First-principles data

amorphous indium gallium zinc oxide with an atomic ratio of In:Ga:Zn = 3:1:1, O atom (bonded to 1 In, 1 Ga and 1 Zn; 2.64 Å from the defect) at an O vacancy (charge 0; the missing O was bonded to 1 In and 2 Ga; nearest metals In at 1.5 Å, Ga at 1.6 Å, Ga at 2.4 Å, Zn at 2.7 Å and In at 3.4 Å) / r²SCAN (remark: not checked against measurements; a learned potential made the glass; with the core hole its sign may differ) / initial-state O 1s core-level shift (CLS) from the mean O binding energy in the defect-free film -0.04 eV / O 1s binding energy shift without final-state effects, relative to the same atom in the absence of the defect 0.27 eV
a-Ga-Zn-O (cation ratio Ga:Zn = 5:1), O atom (bonded to 2 Ga and 1 Zn; 3.47 Å from the defect) at interstitial H (charge -1; as a hydroxyl; nearest metals Ga at 2.3 Å, Ga at 2.4 Å, Ga at 2.6 Å, Ga at 2.7 Å and Zn at 3.1 Å) / r²SCAN (remark: not checked against measurements; a learned potential made the glass; metals trap two of the electrons; without the cell's charged background, about 0.2 eV higher per unit of positive charge; with the core hole its sign may differ) / initial-state O 1s core-level shift (CLS) from the mean O binding energy in the defect-free film -0.06 eV / O 1s binding energy shift without final-state effects, relative to the same atom in the absence of the defect 0.00 eV
a-In-Zn-O (cation ratio In:Zn = 5:1), O atom (bonded to 3 In and 1 Zn; 2.89 Å from the defect) at an O vacancy with one H 3.7 Å away (charge -1; as H on metal; the missing O was bonded to 3 In; the metals nearest to the vacant site are In at 1.9 Å, In at 2.0 Å, In at 2.4 Å, In at 2.7 Å and Zn at 4.0 Å) / r²SCAN (remark: not checked against measurements; a learned potential made the glass; the structure isn't a minimum in HSE06; it may ionize in a larger cell; metals trap two of the electrons, and in HSE06 such forms are almost never as stable as charge +1; without the cell's charged background, about 0.2 eV higher per unit of positive charge; with the core hole its sign may differ) / initial-state O 1s core-level shift (CLS) from the mean O binding energy in the defect-free film -0.36 eV / O 1s binding energy shift without final-state effects, relative to the same atom in the absence of the defect -0.10 eV
amorphous indium gallium zinc oxide with an atomic ratio of In:Ga:Zn = 3:2:1, O atom (bonded to 2 In and 2 Zn; 3.01 Å from the defect) at interstitial H (charge -1; as a hydroxyl; nearest metals Ga at 2.5 Å, In at 2.6 Å, Zn at 2.6 Å, Zn at 3.0 Å and In at 3.1 Å) / r²SCAN (remark: not checked against measurements; a learned potential made the glass; it may ionize in a larger cell; metals trap two of the electrons, and in HSE06 such forms are almost never as stable as charge +1; includes a lasting rearrangement of the glass; without the cell's charged background, about 0.2 eV higher per unit of positive charge; with the core hole its sign may differ) / initial-state O 1s core-level shift (CLS) from the mean O binding energy in the defect-free film -0.18 eV / O 1s binding energy shift without final-state effects, relative to the same atom in the absence of the defect -0.06 eV
a-In-Ga-O (cation ratio In:Ga = 1:1), O atom (bonded to 2 In and 1 Ga; 3.90 Å from the defect) at an O vacancy (charge +2; the missing O was bonded to 1 In and 2 Ga; nearest metals Ga at 2.1 Å, In at 2.3 Å, Ga at 2.4 Å, Ga at 3.0 Å and In at 3.5 Å) / r²SCAN (remark: not checked against measurements; a learned potential made the glass; without the cell's charged background, about 0.2 eV higher per unit of positive charge; with the core hole its sign may differ) / initial-state O 1s core-level shift (CLS) from the mean O binding energy in the defect-free film 0.22 eV / O 1s binding energy shift without final-state effects, relative to the same atom in the absence of the defect -0.04 eV
amorphous indium gallium zinc oxide with an atomic ratio of In:Ga:Zn = 1:4:1, O atom (bonded to 3 Ga and 1 Zn; 2.92 Å from the defect) at interstitial H (charge +1; as a hydroxyl; nearest metals Zn at 2.5 Å, Ga at 2.5 Å, Ga at 2.6 Å, Zn at 2.6 Å and Ga at 2.7 Å) / r²SCAN (remark: not checked against measurements; a learned potential made the glass; without the cell's charged background, about 0.2 eV higher per unit of positive charge; with the core hole its sign may differ) / initial-state O 1s core-level shift (CLS) from the mean O binding energy in the defect-free film -0.12 eV / O 1s binding energy shift without final-state effects, relative to the same atom in the absence of the defect -0.03 eV
amorphous Ga-Zn oxide (Ga:Zn = 1:2), O atom (bonded to 4 Zn; 3.33 Å from the defect) at an O vacancy (charge 0; the missing O was bonded to 1 Ga and 3 Zn; nearest metals Ga at 1.4 Å, Zn at 1.6 Å, Zn at 2.2 Å, Zn at 2.3 Å and Zn at 3.2 Å) / r²SCAN (remark: not checked against measurements; a learned potential made the glass; with the core hole its sign may differ) / initial-state O 1s core-level shift (CLS) from the mean O binding energy in the defect-free film -0.23 eV / O 1s binding energy shift without final-state effects, relative to the same atom in the absence of the defect 0.11 eV
amorphous In₂O₃, O atom (bonded to 3 In; 3.11 Å from the defect) at an O vacancy with one H 3.3 Å away (charge -1; as H on metal; the missing O was bonded to 3 In; the metals nearest to the vacant site are In at 1.4 Å, In at 1.9 Å, In at 2.3 Å, In at 3.1 Å and In at 3.8 Å) / r²SCAN (remark: not checked against measurements; a learned potential made the glass; metals trap two of the electrons, and in HSE06 such forms are almost never as stable as charge +1; without the cell's charged background, about 0.2 eV higher per unit of positive charge; with the core hole its sign may differ) / initial-state O 1s core-level shift (CLS) from the mean O binding energy in the defect-free film -0.41 eV / O 1s binding energy shift without final-state effects, relative to the same atom in the absence of the defect -0.36 eV